Computed values

## clean Si(111)-(2×2) adatom reconstruction, reaction AsH3(g) → AsH2* + H* (dissociative adsorption; AsH2 goes to the Si adatom and H to the Si rest atom) at an adatom and the nearest rest atom (bare Si and bare Si), slab model with a 1.54 nm² lateral cell
transition-state theory on r2SCAN+rVV10 results
remark: this method missed its lab check on barriers
log10 of the number of barrier crossings per second per free site from the gas at 1 Torr, 400 °C: 3.5
log10 of the number of barrier crossings per second per free site from the gas at 1 Torr, 600 °C: 3.2
log10 of the number of barrier crossings per second per free site from the gas at 1 Torr, 800 °C: 3.1
log10 of the number of barrier crossings per second per free site from the gas at 1 Torr, 1000 °C: 3.0